Relaxed structures from a DFT study of Os on Al's site at the 1/2⟨110⟩ edge dislocation in Al (Fm-3m)

They can include metastable forms and reference structures, such as a clean host or a free molecule. Learned potentials proposed many of the starting structures, and made any amorphous part.

The defect in the dipole's cell (Al743Os), relaxed in PBEsol with the first 502 atoms held:
744
Lattice="44.2214 0 0 0.0733 27.8419 2.4589 0 0 9.8355" pbc="T T T"
Al 5.705 1.381 0.748
Al 17.616 1.38 0.744
Al 8.663 1.494 0.717
Al 11.652 1.538 0.703
Al 14.649 1.497 0.713
Al 26.454 0.918 0.82
Al 23.516 1.069 0.798
Al 2.763 1.239 0.775
Al 20.571 1.227 0.774
Al 23.913 7.932 0.781
Al 21.132 8.079 0.795
Al 18.395 8.247 0.841
Al 4.997 8.258 0.827
Al 7.69 8.405 0.917
Al 15.707 8.394 0.939
Al 10.361 8.413 1.019
Al 13.035 8.398 1.031
Al 7.086 3.719 1.524
Al 16.238 3.718 1.517
Al 10.112 3.793 1.476
Al 13.195 3.79 1.47
Al 25.085 3.265 1.61
Al 22.164 3.411 1.589
Al 4.118 3.578 1.564
Al 19.221 3.568 1.561
Al 25.406 10.202 1.598
Al 22.637 10.352 1.61
Al 3.505 10.539 1.625
Al 19.889 10.521 1.634
Al 28.343 17.11 1.567
Al 25.61 17.272 1.602
Al 22.864 17.443 1.628
Al 0.529 17.454 1.637
Al 3.306 17.599 1.646
Al 20.097 17.596 1.641
Al 6.101 17.719 1.649
Al 17.312 17.719 1.646
Al 8.904 17.8 1.65
Al 11.71 17.828 1.65
Al 14.514 17.8 1.649
Al 6.241 10.697 1.658
Al 17.155 10.689 1.668
Al 8.977 10.79 1.696
Al 11.7 10.8 1.716
Al 14.421 10.78 1.704
Al 11.655 6.036 2.095
Al 8.524 6.027 2.199
Al 14.783 6.018 2.173
Al 32.456 19.421 2.204
Al 35.13 19.397 2.23
Al 5.454 5.922 2.335
Al 17.883 5.912 2.322
Al 29.784 19.413 2.287
Al 37.802 19.424 2.337
Al 23.745 5.62 2.411
Al 20.845 5.761 2.386
Al 24.095 12.63 2.425
Al 21.346 12.799 2.448
Al 27.1 19.546 2.389
Al 40.5 19.578 2.42
Al 24.37 19.717 2.442
Al 1.468 26.739 2.443
Al 22.008 26.727 2.445
Al 4.394 26.88 2.424
Al 19.069 26.879 2.423
Al 7.321 27.003 2.404
Al 16.133 27.007 2.401
Al 4.802 12.976 2.467
Al 18.598 12.964 2.473
Al 7.563 13.094 2.491
Al 10.326 13.146 2.512
Al 13.083 13.143 2.515
Al 15.841 13.085 2.497
Al 43.249 19.729 2.456
Al 1.818 19.867 2.466
Al 21.592 19.866 2.459
Al 4.633 19.992 2.464
Al 18.784 19.995 2.46
Al 7.463 20.091 2.46
Al 10.297 20.148 2.455
Al 13.13 20.15 2.454
Al 15.961 20.096 2.456
Al 27.911 26.417 2.5
Al 24.955 26.569 2.469
Al 22.045 1.147 3.245
Al 4.233 1.311 3.221
Al 19.095 1.305 3.219
Al 7.181 1.444 3.191
Al 16.135 1.446 3.186
Al 10.153 1.526 3.166
Al 13.155 1.528 3.164
Al 22.517 8.003 3.244
Al 25.527 14.91 3.235
Al 24.986 0.992 3.268
Al 19.757 8.16 3.271
Al 6.349 8.34 3.325
Al 17.047 8.333 3.343
Al 22.78 15.08 3.26
Al 20.027 15.244 3.281
Al 3.373 15.255 3.282
Al 6.145 15.385 3.292
Al 17.263 15.379 3.293
Al 8.927 15.467 3.3
Al 11.709 15.494 3.305
Al 14.488 15.464 3.302
Al 26.151 21.96 3.344
Al 41.551 21.98 3.324
Al 0.233 22.114 3.297
Al 23.22 22.108 3.301
Al 3.112 22.243 3.283
Al 20.329 22.245 3.282
Al 5.983 22.359 3.272
Al 8.851 22.444 3.263
Al 14.583 22.448 3.261
Al 17.453 22.364 3.269
Al 11.717 22.477 3.258
Al 9.027 8.428 3.433
Al 38.572 21.845 3.403
Al 11.697 8.394 3.499
Al 14.37 8.41 3.452
Al 29.195 21.825 3.464
Al 32.335 21.783 3.596
Al 35.453 21.777 3.557
Al 11.652 3.796 3.923
Al 20.697 3.488 4.035
Al 17.735 3.647 4
Al 5.596 3.651 4.005
Al 8.59 3.769 3.958
Al 14.726 3.768 3.95
Al 29.711 17.058 4.007
Al 26.977 17.185 4.044
Al 23.627 3.337 4.059
Al 24.019 10.274 4.062
Al 21.261 10.434 4.079
Al 4.874 10.62 4.099
Al 18.521 10.609 4.109
Al 15.787 10.747 4.146
Al 7.609 10.757 4.136
Al 24.239 17.359 4.075
Al 43.371 17.377 4.088
Al 1.915 17.529 4.102
Al 21.483 17.522 4.095
Al 4.702 17.663 4.107
Al 18.706 17.662 4.103
Al 7.502 17.765 4.108
Al 10.307 17.821 4.109
Al 13.113 17.821 4.108
Al 15.914 17.766 4.107
Al 39.931 24.183 4.148
Al 24.828 24.307 4.126
Al 42.873 24.327 4.119
Al 1.567 24.467 4.101
Al 21.895 24.46 4.102
Al 4.472 24.598 4.084
Al 18.979 24.6 4.082
Al 7.372 24.71 4.068
Al 16.072 24.715 4.065
Al 10.271 24.779 4.057
Al 13.17 24.782 4.056
Al 10.341 10.801 4.169
Al 13.059 10.794 4.173
Al 30.812 24.04 4.214
Al 33.891 24.019 4.233
Al 27.795 24.149 4.164
Al 36.945 24.056 4.194
Al 10.096 6.039 4.586
Al 13.213 6.032 4.57
Al 6.968 5.985 4.738
Al 16.353 5.978 4.715
Al 31.12 19.407 4.694
Al 33.794 19.418 4.661
Al 36.464 19.389 4.739
Al 19.376 5.836 4.822
Al 3.973 5.853 4.828
Al 28.445 19.463 4.802
Al 39.144 19.496 4.844
Al 11.724 27.094 4.846
Al 25.187 5.554 4.878
Al 22.299 5.689 4.859
Al 25.473 12.552 4.875
Al 22.72 12.714 4.894
Al 3.424 12.899 4.914
Al 19.973 12.884 4.919
Al 6.181 13.042 4.938
Al 17.221 13.032 4.944
Al 25.742 19.634 4.881
Al 41.868 19.656 4.902
Al 0.419 19.799 4.922
Al 22.986 19.793 4.912
Al 3.223 19.931 4.925
Al 20.191 19.933 4.919
Al 6.047 20.046 4.921
Al 17.374 20.05 4.917
Al 8.88 20.126 4.916
Al 14.546 20.129 4.914
Al 11.713 20.156 4.913
Al 26.432 26.49 4.943
Al 23.481 26.648 4.915
Al 44.226 26.667 4.911
Al 2.931 26.811 4.892
Al 20.538 26.804 4.893
Al 5.857 26.946 4.872
Al 17.601 26.947 4.871
Al 8.787 27.05 4.854
Al 14.664 27.054 4.852
Al 8.945 13.128 4.961
Al 14.462 13.121 4.967
Al 11.705 13.151 4.976
Al 29.393 26.355 4.975
Al 8.663 1.494 5.635
Al 11.652 1.538 5.621
Al 14.649 1.497 5.631
Al 26.454 0.919 5.738
Al 23.516 1.069 5.716
Al 2.763 1.239 5.692
Al 20.571 1.227 5.692
Al 5.705 1.381 5.666
Al 17.616 1.38 5.662
Al 23.913 7.932 5.698
Al 21.132 8.079 5.712
Al 4.997 8.258 5.745
Al 26.903 14.833 5.681
Al 24.154 14.994 5.707
Al 1.99 15.178 5.734
Al 21.405 15.164 5.73
Al 4.758 15.325 5.746
Al 18.647 15.317 5.747
Al 1.674 22.179 5.749
Al 21.772 22.178 5.749
Al 4.548 22.304 5.736
Al 18.89 22.308 5.734
Al 7.418 22.407 5.726
Al 16.018 22.412 5.723
Al 10.284 22.468 5.719
Al 13.15 22.47 5.718
Al 18.395 8.247 5.759
Al 7.69 8.405 5.835
Al 7.536 15.433 5.756
Al 15.876 15.428 5.757
Al 10.318 15.488 5.762
Al 13.099 15.486 5.763
Al 27.652 21.885 5.85
Al 40.076 21.911 5.812
Al 24.678 22.036 5.776
Al 43.008 22.048 5.767
Al 10.361 8.413 5.937
Al 13.035 8.397 5.948
Al 15.707 8.394 5.856
Al 37.025 21.797 5.938
Al 30.769 21.792 6.005
Al 33.892 21.778 6.059
Al 7.086 3.719 6.442
Al 16.238 3.718 6.435
Al 10.112 3.792 6.393
Al 13.195 3.789 6.388
Al 25.085 3.265 6.528
Al 22.164 3.411 6.507
Al 4.118 3.578 6.481
Al 19.221 3.568 6.479
Al 25.406 10.202 6.516
Al 22.637 10.352 6.528
Al 3.505 10.539 6.543
Al 28.343 17.11 6.485
Al 25.61 17.272 6.52
Al 22.864 17.443 6.545
Al 20.435 24.532 6.55
Al 5.922 24.658 6.534
Al 17.525 24.662 6.532
Al 8.822 24.752 6.52
Al 11.72 24.79 6.514
Al 14.621 24.756 6.518
Al 19.889 10.521 6.552
Al 6.241 10.697 6.576
Al 17.155 10.689 6.586
Al 8.977 10.79 6.614
Al 11.7 10.8 6.634
Al 14.421 10.78 6.622
Al 0.529 17.454 6.555
Al 3.306 17.599 6.564
Al 20.097 17.596 6.559
Al 6.101 17.719 6.567
Al 17.312 17.719 6.564
Al 8.904 17.8 6.567
Al 11.71 17.828 6.567
Al 14.514 17.8 6.566
Al 29.296 24.082 6.648
Al 38.444 24.113 6.628
Al 26.307 24.227 6.601
Al 41.407 24.255 6.591
Al 0.112 24.398 6.568
Al 23.359 24.385 6.572
Al 3.02 24.534 6.551
Al 32.348 24.023 6.691
Al 35.428 24.026 6.677
Al 11.655 6.036 7.013
Al 8.525 6.027 7.116
Al 14.782 6.018 7.09
Al 32.456 19.421 7.122
Al 35.13 19.397 7.148
Al 17.883 5.912 7.24
Al 29.784 19.413 7.205
Al 23.745 5.62 7.328
Al 20.845 5.761 7.304
Al 5.454 5.922 7.253
Al 24.095 12.63 7.343
Al 37.801 19.424 7.254
Al 27.1 19.546 7.307
Al 40.499 19.578 7.338
Al 4.394 26.88 7.342
Al 19.069 26.879 7.341
Al 7.321 27.003 7.321
Al 16.133 27.007 7.319
Al 10.255 27.081 7.307
Al 13.195 27.084 7.307
Al 21.346 12.799 7.365
Al 4.802 12.976 7.385
Al 18.598 12.964 7.391
Al 7.563 13.094 7.408
Al 10.326 13.146 7.43
Al 13.083 13.143 7.433
Al 15.841 13.085 7.415
Al 24.37 19.717 7.36
Al 43.249 19.729 7.374
Al 1.818 19.867 7.383
Al 21.592 19.866 7.376
Al 4.633 19.992 7.382
Al 18.784 19.995 7.377
Al 7.463 20.091 7.377
Al 10.297 20.148 7.373
Al 13.13 20.15 7.372
Al 15.961 20.096 7.374
Al 27.911 26.417 7.418
Al 24.955 26.569 7.387
Al 1.468 26.739 7.361
Al 22.008 26.727 7.363
Al 4.233 1.311 8.139
Al 19.095 1.305 8.136
Al 7.181 1.444 8.108
Al 16.135 1.446 8.104
Al 10.153 1.526 8.083
Al 13.154 1.528 8.081
Al 24.986 0.992 8.185
Al 22.045 1.147 8.163
Al 22.518 8.003 8.161
Al 19.757 8.159 8.188
Al 6.349 8.34 8.242
Al 25.527 14.91 8.153
Al 22.78 15.08 8.178
Al 20.027 15.244 8.198
Al 3.373 15.255 8.199
Al 6.145 15.385 8.21
Al 17.263 15.379 8.211
Al 8.927 15.467 8.218
Al 11.709 15.494 8.223
Al 14.488 15.464 8.22
Al 41.551 21.98 8.242
Al 0.233 22.114 8.215
Al 23.22 22.108 8.219
Al 3.112 22.243 8.201
Al 20.329 22.245 8.2
Al 5.983 22.359 8.19
Al 8.851 22.444 8.18
Al 14.583 22.448 8.178
Al 17.453 22.364 8.187
Al 11.717 22.477 8.176
Al 17.047 8.334 8.26
Al 38.571 21.845 8.321
Al 26.151 21.96 8.262
Al 9.026 8.428 8.35
Al 11.697 8.394 8.416
Al 14.37 8.41 8.369
Al 29.195 21.825 8.382
Al 32.335 21.783 8.514
Al 35.454 21.777 8.475
Al 11.652 3.796 8.841
Al 17.735 3.647 8.917
Al 5.597 3.651 8.922
Al 8.59 3.769 8.875
Al 14.726 3.768 8.867
Al 29.711 17.058 8.924
Al 23.627 3.337 8.976
Al 20.697 3.488 8.953
Al 24.019 10.274 8.979
Al 21.261 10.434 8.996
Al 4.874 10.62 9.017
Al 18.522 10.609 9.026
Al 26.977 17.185 8.961
Al 24.239 17.359 8.993
Al 43.371 17.377 9.005
Al 1.915 17.529 9.019
Al 21.483 17.522 9.012
Al 4.702 17.663 9.024
Al 18.706 17.662 9.021
Al 7.502 17.765 9.025
Al 10.307 17.821 9.026
Al 13.113 17.821 9.025
Al 15.914 17.766 9.024
Al 24.828 24.307 9.044
Al 42.874 24.327 9.037
Al 1.567 24.467 9.018
Al 21.895 24.46 9.019
Al 4.472 24.598 9.001
Al 18.979 24.6 8.999
Al 7.372 24.71 8.985
Al 16.072 24.715 8.983
Al 10.271 24.779 8.975
Al 13.17 24.782 8.974
Al 15.787 10.747 9.063
Al 7.609 10.757 9.053
Al 10.341 10.801 9.086
Al 13.059 10.794 9.09
Al 30.812 24.04 9.132
Al 27.795 24.149 9.081
Al 36.945 24.057 9.111
Al 39.931 24.182 9.066
Al 33.891 24.019 9.151
Al 10.095 6.039 9.503
Al 13.213 6.032 9.488
Al 16.352 5.978 9.631
Al 31.12 19.407 9.612
Al 33.794 19.418 9.578
Al 19.376 5.836 9.739
Al 3.973 5.853 9.745
Al 6.968 5.985 9.654
Al 36.464 19.389 9.656
Al 28.445 19.463 9.719
Al 25.187 5.554 9.795
Al 22.299 5.689 9.777
Al 25.473 12.552 9.792
Al 22.72 12.714 9.812
Al 3.424 12.899 9.832
Al 19.973 12.884 9.837
Al 39.145 19.496 9.761
Al 25.742 19.634 9.798
Al 41.868 19.656 9.819
Al 0.419 19.799 9.839
Al 22.986 19.793 9.829
Al 3.223 19.932 9.842
Al 20.191 19.933 9.836
Al 6.047 20.046 9.838
Al 17.374 20.05 9.834
Al 8.88 20.126 9.833
Al 14.546 20.129 9.831
Al 11.713 20.156 9.83
Al 23.481 26.648 9.833
Al 44.226 26.667 9.828
Al 2.931 26.811 9.81
Al 20.538 26.804 9.81
Al 5.857 26.946 9.79
Al 17.601 26.948 9.788
Al 8.787 27.05 9.771
Al 11.724 27.094 9.764
Al 14.664 27.054 9.77
Al 6.181 13.042 9.855
Al 17.221 13.032 9.861
Al 8.945 13.128 9.878
Al 14.462 13.122 9.884
Al 11.705 13.151 9.893
Al 29.393 26.355 9.893
Al 26.432 26.49 9.86
Al 26.903 14.833 10.599
Al 24.154 14.994 10.624
Al 21.405 15.164 10.648
Al 7.418 22.407 10.643
Al 16.018 22.412 10.64
Al 10.284 22.468 10.636
Al 13.15 22.47 10.635
Al 1.99 15.178 10.651
Al 4.758 15.325 10.664
Al 18.647 15.317 10.664
Al 7.536 15.433 10.673
Al 15.876 15.428 10.674
Al 10.318 15.488 10.68
Al 13.099 15.486 10.681
Al 40.076 21.911 10.729
Al 24.677 22.036 10.693
Al 43.008 22.048 10.684
Al 1.674 22.179 10.666
Al 21.772 22.178 10.667
Al 4.548 22.304 10.654
Al 18.89 22.308 10.651
Al 27.652 21.885 10.767
Al 30.769 21.792 10.922
Al 37.025 21.797 10.855
Al 33.892 21.778 10.976
Al 17.525 24.662 11.449
Al 8.822 24.751 11.437
Al 11.72 24.79 11.431
Al 14.621 24.756 11.435
Al 38.444 24.113 11.545
Al 26.307 24.227 11.519
Al 41.407 24.255 11.508
Al 0.112 24.398 11.485
Al 23.359 24.385 11.489
Al 3.02 24.534 11.468
Al 20.435 24.532 11.468
Al 5.922 24.658 11.452
Al 32.348 24.023 11.608
Al 35.428 24.026 11.594
Al 29.296 24.082 11.565
Al 10.255 27.081 12.225
Al 13.195 27.084 12.224
Al 29.397 0.8 0.84
Al 38.191 0.837 0.838
Al 41.119 0.961 0.817
Al 44.047 1.098 0.795
Al 29.563 7.707 0.782
Al 32.423 7.673 0.802
Al 38.001 7.727 0.848
Al 26.731 7.804 0.783
Al 40.833 7.844 0.789
Al 43.675 7.962 0.771
Al 2.247 8.104 0.788
Al 32.336 0.737 0.855
Al 35.275 0.751 0.852
Al 35.26 7.67 0.855
Al 31.078 17.029 1.534
Al 33.796 17.015 1.526
Al 33.802 3.037 1.647
Al 27.996 3.139 1.628
Al 30.905 3.061 1.639
Al 36.695 3.127 1.644
Al 39.589 3.183 1.627
Al 42.492 3.306 1.603
Al 1.186 3.435 1.588
Al 36.602 9.949 1.636
Al 30.992 10.007 1.589
Al 33.771 10.005 1.578
Al 28.197 10.078 1.595
Al 39.427 10.124 1.581
Al 42.197 10.231 1.593
Al 0.748 10.375 1.606
Al 36.522 17.03 1.553
Al 39.258 17.135 1.588
Al 41.995 17.297 1.618
Al 29.506 5.393 2.432
Al 32.406 5.364 2.45
Al 26.63 5.493 2.426
Al 40.925 5.543 2.432
Al 43.834 5.652 2.404
Al 2.508 5.785 2.388
Al 32.404 12.327 2.398
Al 35.192 12.284 2.399
Al 37.962 12.345 2.407
Al 29.63 12.373 2.403
Al 26.856 12.48 2.41
Al 40.743 12.505 2.418
Al 43.507 12.652 2.429
Al 2.045 12.817 2.446
Al 35.275 5.424 2.465
Al 38.048 5.487 2.458
Al 30.882 26.311 2.529
Al 33.882 26.284 2.538
Al 36.864 26.335 2.521
Al 39.815 26.457 2.491
Al 42.757 26.596 2.463
Al 1.296 1.167 3.244
Al 30.976 7.679 3.244
Al 33.88 7.664 3.245
Al 28.146 7.753 3.242
Al 39.38 7.776 3.239
Al 25.319 7.866 3.239
Al 42.272 7.899 3.234
Al 0.855 8.033 3.238
Al 31.042 14.686 3.192
Al 33.803 14.656 3.183
Al 36.558 14.659 3.202
Al 28.281 14.767 3.212
Al 39.315 14.782 3.223
Al 42.075 14.934 3.249
Al 33.81 0.732 3.313
Al 30.862 0.753 3.304
Al 36.734 0.813 3.301
Al 27.924 0.852 3.29
Al 39.653 0.895 3.284
Al 42.588 1.023 3.26
Os 36.63 7.695 3.251
Al 3.629 8.179 3.261
Al 0.611 15.098 3.267
Al 2.648 3.507 4.035
Al 35.239 9.931 4.029
Al 32.431 9.973 4.04
Al 37.966 9.99 4.029
Al 40.766 10.145 4.043
Al 32.44 17.013 3.986
Al 35.159 17.012 3.993
Al 37.887 17.068 4.028
Al 32.349 3.031 4.098
Al 29.454 3.093 4.092
Al 35.255 3.091 4.099
Al 26.542 3.2 4.079
Al 38.139 3.166 4.09
Al 41.05 3.231 4.069
Al 43.946 3.369 4.053
Al 29.601 10.039 4.055
Al 26.803 10.137 4.054
Al 43.578 10.303 4.062
Al 2.125 10.457 4.073
Al 40.623 17.209 4.065
Al 33.769 5.326 4.911
Al 28.067 5.442 4.89
Al 30.934 5.364 4.9
Al 36.664 5.453 4.854
Al 39.564 5.455 4.899
Al 42.402 5.59 4.877
Al 1.058 5.721 4.857
Al 31.019 12.336 4.859
Al 33.799 12.315 4.851
Al 36.579 12.3 4.851
Al 28.24 12.422 4.864
Al 39.357 12.438 4.866
Al 42.127 12.571 4.881
Al 0.669 12.737 4.895
Al 41.287 26.526 4.934
Al 32.381 26.287 4.995
Al 35.382 26.299 4.991
Al 38.338 26.39 4.966
Al 35.258 7.679 5.638
Al 38.004 7.736 5.631
Al 32.424 14.661 5.641
Al 35.181 14.661 5.647
Al 38.197 0.832 5.746
Al 41.123 0.956 5.73
Al 44.05 1.095 5.712
Al 29.563 7.712 5.706
Al 32.422 7.656 5.692
Al 26.731 7.805 5.698
Al 40.836 7.828 5.68
Al 43.675 7.967 5.696
Al 2.247 8.105 5.703
Al 29.664 14.714 5.658
Al 37.935 14.723 5.669
Al 40.696 14.848 5.693
Al 43.451 15.012 5.716
Al 32.335 0.732 5.768
Al 35.271 0.747 5.762
Al 29.395 0.796 5.758
Al 33.798 17.008 6.443
Al 27.997 3.141 6.544
Al 36.695 3.081 6.549
Al 39.595 3.173 6.544
Al 42.497 3.297 6.524
Al 1.185 3.437 6.503
Al 31.018 9.996 6.498
Al 33.832 9.973 6.49
Al 28.199 10.082 6.513
Al 39.372 10.092 6.489
Al 42.174 10.219 6.501
Al 0.747 10.38 6.524
Al 31.078 17.028 6.451
Al 36.522 17.027 6.468
Al 39.256 17.129 6.504
Al 41.995 17.295 6.536
Al 33.802 3.031 6.565
Al 30.901 3.052 6.558
Al 36.604 10.031 6.564
Al 35.235 5.377 7.312
Al 38.093 5.442 7.305
Al 26.626 5.492 7.342
Al 40.969 5.527 7.35
Al 43.837 5.654 7.326
Al 2.512 5.785 7.303
Al 32.409 12.316 7.312
Al 35.187 12.329 7.315
Al 29.629 12.37 7.32
Al 37.969 12.388 7.323
Al 26.857 12.48 7.329
Al 40.742 12.498 7.332
Al 43.51 12.65 7.346
Al 32.366 5.345 7.37
Al 29.503 5.396 7.356
Al 2.046 12.818 7.363
Al 30.882 26.31 7.447
Al 36.864 26.335 7.436
Al 39.819 26.451 7.406
Al 42.757 26.596 7.379
Al 33.88 26.279 7.455
Al 31.045 14.682 8.107
Al 33.8 14.663 8.099
Al 36.557 14.685 8.12
Al 28.283 14.764 8.128
Al 39.318 14.786 8.14
Al 33.802 0.727 8.232
Al 30.867 0.757 8.225
Al 36.735 0.785 8.218
Al 27.928 0.855 8.209
Al 39.66 0.888 8.204
Al 42.583 1.026 8.182
Al 1.292 1.169 8.163
Al 30.972 7.68 8.164
Al 33.806 7.661 8.166
Al 36.631 7.698 8.16
Al 28.138 7.752 8.16
Al 39.455 7.782 8.153
Al 25.319 7.866 8.156
Al 42.278 7.899 8.15
Al 0.863 8.033 8.155
Al 3.629 8.178 8.179
Al 42.073 14.93 8.164
Al 0.608 15.095 8.183
Al 32.439 17.018 8.903
Al 35.158 17.011 8.911
Al 37.889 17.067 8.946
Al 32.355 3.042 9.022
Al 35.247 3.048 9.015
Al 29.451 3.096 9.011
Al 38.145 3.122 9.004
Al 26.542 3.2 8.995
Al 41.04 3.243 8.993
Al 43.948 3.373 8.972
Al 2.648 3.507 8.953
Al 29.596 10.038 8.968
Al 32.394 9.991 8.958
Al 35.204 9.977 9.011
Al 38 10.037 9.012
Al 26.799 10.137 8.974
Al 40.801 10.166 8.96
Al 43.584 10.303 8.974
Al 2.13 10.458 8.992
Al 40.624 17.213 8.98
Al 28.066 5.437 9.806
Al 30.959 5.374 9.829
Al 33.837 5.359 9.84
Al 36.662 5.374 9.755
Al 39.49 5.486 9.824
Al 42.376 5.599 9.803
Al 1.06 5.718 9.774
Al 31.015 12.344 9.774
Al 33.797 12.32 9.767
Al 28.24 12.421 9.784
Al 36.577 12.35 9.782
Al 39.355 12.442 9.782
Al 42.128 12.577 9.797
Al 0.668 12.736 9.814
Al 32.378 26.284 9.913
Al 35.378 26.301 9.909
Al 38.343 26.39 9.882
Al 41.289 26.523 9.851
Al 29.663 14.717 10.577
Al 32.422 14.665 10.561
Al 35.178 14.669 10.571
Al 37.938 14.729 10.593
Al 40.696 14.853 10.614
Al 43.452 15.014 10.635
